Calculated properties

An Al atom (bonded to 2 C and Cl, and to 2 Ru and Al of the surface) of intact adsorbed AlMe2Cl on bare RuAl(110) (coverage 1.00 per nm²) was studied in r2SCAN on r2SCAN+rVV10 geometries (remark: at best metastable, as a reacted form is lower), where its initial-state Bader charge of Al (no core hole) equals 2.15 e, its final-state partial charge on Al from Bader analysis, including the charge of the core hole equals 1.51 e and its ΔN_Bader of the adsorbate (core-hole state minus ground state, overestimates charge transfer) equals 1.30.
H2 adsorbed on Ir(111) already carrying 13.6 F adatoms per square nanometre (periodic surface cell of 1.03 square nanometres) was studied in r2SCAN+rVV10//rev-vdW-DF2 (remark: the same calculation in rev-vdW-DF2 missed its lab check on clean surfaces; it binds differently on the clean surface), where its adsorption energy difference from the bare surface (positive if weaker) equals -1.04 eV.
Within PBEsol on HSE06 geometries, interstitial H (charge +1; 1.8 Å into the amorphous SiO2 from the interface; nearest its centre are H at 0.0 Å, O at 1.0 Å and O at 1.8 Å) in a stack of amorphous SiO2 on amorphous InGaZnO4 (remark: atoms' shifts narrowly missed their lab check; one small model of the interface; includes a wider rearrangement of the stack) is found to have a defect-induced initial-state Si 2p core-level shift for one atom 2.7 Å from the defect center of 0.45 eV, a defect-induced initial-state In 3d core-level shift for one atom 2.9 Å from the defect center of 0.69 eV, a defect-induced initial-state O 1s core-level shift for one atom 3.0 Å from the defect center of 0.51 eV, a defect-induced initial-state O 1s core-level shift for one atom 3.1 Å from the defect center of 0.58 eV, a defect-induced O 1s core-level binding energy shift (initial-state approximation, single atom at 3.2 Å from the defect centre, 3rd highest in value of 3 groups there) of 0.25 eV and a defect-induced O 1s BE shift without final-state effects (one atom 3.2 Å from the defect center, 2nd highest signed value of the 3 site types there) of 0.55 eV.
Pt in an interstitial site at the intrinsic (111) stacking fault in Ge in Fd-3m (q = 0) was studied in PBEsol on rescaled r2SCAN geometries (VASP) (remark: not checked against measurements), where its segregation energy at the lowest-energy site in the fault (negative = bound) equals -0.315 eV.
Within r2SCAN meta-GGA, an O atom (bonded to 1 In and 2 Ga at 1.82 to 2.16 Å) (the lower in coupling of 2 such) in amorphous In-Ga oxide (In:Ga = 1:1) (defect-free, quenched sample 1) (remark: such values missed their lab check; a learned potential made the glass) is found to have an oxygen-17 quadrupolar coupling C_Q of 4.86 MHz and an electric field gradient asymmetry parameter of 0.78.
Within r2SCAN meta-GGA, an added In atom in a-Si2N2O (for q = 0, averaged over cells with only the lowest-energy site of each counted) (remark: not checked against measurements; a learned potential made the glass; charge or spin leaves the guest in some cells; the guest binds to a flaw of the glass in some cells) is found to have a heat of solution relative to bulk In of 1.80 eV and a solution energy (atomic In reference) of -0.59 eV.
Within r2SCAN+rVV10//rev-vdW-DF2, the reaction Ni(CH2CHCH2)(Cp)* → Ni(CH2CHCH)(Cp)* + H* on Ni/Si-terminated NiSi(111) precovered with 2.6 Si per nm² (periodic surface cell of 1.16 square nanometres) (remark: the same calculation in rev-vdW-DF2 missed its lab check on clean surfaces' barriers) is found to have an activation energy from the adsorbed reactant of 1.06 eV and an apparent activation barrier, referenced to the gas-phase reactant of -0.82 eV.
C on O's site in HfZrO4 in Pc (an ordered alloy, in its lowest form at each charge) was studied in HSE06 hybrid DFT (remark: not checked against measurements), where its E(2+/2-) - E_VBM equals 3.05 eV, its pressure coefficient of the (+2/-2) transition level relative to the valence band maximum equals 4 meV/GPa and its pressure coefficient of the depth of the (+2/-2) charge transition level below the conduction band edge equals 7 meV/GPa.
Ta(CH3)2* dissociation to Ta(CH3)* + CH3* on Al3Ta(110)-Al was studied in optB88-vdW//rev-vdW-DF2 (remark: this method puts whole depositions too far uphill), where its reaction energy with each species adsorbed separately equals 0.49 eV.
the gas-phase reaction CH2CHOH → CH2CO + H2 was studied in transition-state theory on PBE0-D3(BJ) with Lindemann falloff (remark: the same calculation in ωB97M-V missed its lab check on main-group rates), where its log₁₀ of the unimolecular rate constant k_uni (s⁻¹) at 300 °C in 100 Pa of N2 equals -17.6.
Sb on Ga's site in wurtzite GaN in P63mc (charge +2, no free-carrier scattering, 1e20 defects/cm³) was studied in HSE06 (partly with r2SCAN force constants) + T-matrix and Boltzmann transport (remark: the same calculation in r2SCAN missed its lab check on dopants that give free carriers; the defect's scattering is probably a little low), where its κL (⊥ c, 300 K) equals 157 W/(m·K) and its κL ∥ c at 300 K equals 146 W/(m·K).
the product-complex minimum on the gas-phase potential energy surface for the protolysis RhCl(CO)2 + HI → RhI(CO)2 + HCl (2S+1 = 1) was studied in ωB97X-D3(BJ), where its entropy relative to the separated reactants at 298 K and 1 bar equals -143.8 J/(mol K) and its sum of Hirshfeld atomic charges Σq over the fragment from reactant 1 equals 0.14 e.